DFT results

cadmium gallium oxide (CdGa₂O₄) (R3m, rhombohedral) was studied in r2SCAN+D3(BJ), where its formation energy equals -1.86 eV per atom. As measured, CdGa2O4 (cubic) has a formation enthalpy of -1355.6 kJ/mol (298 K).